First-principles data

| compound | space group | method | computed band gap [eV] | measured |
|---|---|---|---|---|
| CeNi2B2C | I4/mmm, tetragonal | GGA-PBEsol | 0.00 | band gap 0 eV (LuNi2B2C type, a metal, no gap) |
| Sr2CaF6 | P-3m1, trigonal | LDA | 6.86 | - |